{"compound": "Li2Ti3NbN6", "space_group": "C2/m", "method": "r2SCAN meta-GGA", "formation energy [eV/atom]": -1.54}
{"compound": "Sr2ZrO4", "space_group": "P4_2/ncm", "method": "r2SCAN meta-GGA", "volume per atom [A^3/atom]": 15.4}
{"compound": "NbPt6Ga", "space_group": "P4/mmm", "method": "r2SCAN meta-GGA", "mass density [g/cc]": 18.04, "energy relative to the most stable decomposition products [meV per atom]": 4, "cohesive energy (E_coh) [eV/atom]": 6.00, "total density of states (TDOS) at EF [per eV per atom]": 0.21}
{"compound": "Sr2OTe", "space_group": "P4/nmm", "method": "HSE06 hybrid DFT", "theoretical minimum direct energy gap [eV]": 2.80}
{"compound": "Sc3AsTe2", "space_group": "C2/m", "method": "r2SCAN+rVV10", "G-modulus [GPa]": 46, "Young's modulus [GPa]": 115}
{"compound": "Ba4O3", "space_group": "Pm-3m", "system": "(310) surface", "method": "r2SCAN+rVV10", "work function Φ [eV]": 2.31}
{"compound": "La3Bi2Se", "space_group": "P-3m1", "system": "gap: HSE06, wavelength: 193, period: 100, width: 30, height: 150", "method": "Meep, on PBEsol", "wire-grid polarizer extinction ratio at 193 nm [dB]": 16.8, "transmission of the wire grid at 193 nm [%]": 31}
{"compound": "GdNbO4", "space_group": "C2/c", "method": "HSE06 hybrid DFT", "mean free path above which phonons carry half of the heat at 300 K (Boltzmann transport, HSE06) [nm]": 16.4, "4ph share of the total scattering rate of heat-carrying phonons at 300 K (HSE06 phonon BTE) [%]": 9.5}
{"compound": "K2Mo3O10 (potassium trimolybdate)", "space_group": "C2/c", "method": "r2SCAN meta-GGA", "formation energy [eV/atom]": -2.21}
{"compound": "Ag2HgSnS4", "space_group": "I-42m", "method": "r2SCAN+rVV10", "K0 [GPa]": 61}
{"compound": "Heusler Co2FeGe", "method": "r2SCAN meta-GGA", "mass density [g/cc]": 8.83, "energy relative to the most stable decomposition products [meV per atom]": -23, "cohesive energy (E_coh) [eV/atom]": 4.69, "total density of states (TDOS) at EF [per eV per atom]": 0.15}
{"compound": "Sc2O", "space_group": "I4_1/amd", "method": "r2SCAN+rVV10", "G-modulus [GPa]": 76, "Young's modulus [GPa]": 190}